With CCSD(T)//PBE0-D3(BJ), we obtain for the gas-phase reaction cyclo[C(CH2)CHCHCHCH] → cyclo[C(CH)CHCHCHCH] + H a reaction enthalpy at 298 K of 467.7 kJ/mol.